First-principles data

- PtAl2 in Fm-3m, interstitial S, most stable site, S takes a site of Pt and pushes that atom out, S next to 8 Al, host Pt displaced off the lattice sites, S taken from H2S with release of H2: r2SCAN+rVV10 on rescaled r2SCAN geometries (remark: not checked against measurements; the lowest interstitial has a host atom off its site, which may take a high barrier to reach; in the undisturbed crystal it would dissolve less, bind to vacancies much more strongly and perhaps move faster) E_sol (no ZPE) -0.19 eV, zero-point-corrected dissolution energy (zero-point term from r²SCAN) -0.29 eV
- Ni₃Si in Pm-3m, cubic, Rh at the Si position: RPBE on r2SCAN geometries (remark: not checked against measurements) solution energy of Rh relative to bulk Rh and bulk Si 2.80 eV
- MoC in P-6m2, hexagonal, Ag at the C position, element-rich limits at μ_i = μ_i(pure element) or where a vacancy formation energy reaches zero, other compounds neglected: PBEsol on r2SCAN geometries (remark: not checked against measurements) Ag impurity formation energy in the Mo-rich limit, referenced to bulk Ag 8.33 eV, Ag impurity formation energy in the C-rich limit, referenced to bulk Ag 8.78 eV
- RhAl in Pm-3m, cubic, Bi at the Al position, element-rich limits at μ_i = μ_i(pure element) or where a vacancy formation energy reaches zero, other compounds neglected: RPBE on r2SCAN geometries (remark: not checked against measurements) Bi impurity formation energy in the Rh-rich limit, referenced to bulk Bi 2.93 eV, Bi impurity formation energy in the Al-rich limit, referenced to bulk Bi 4.51 eV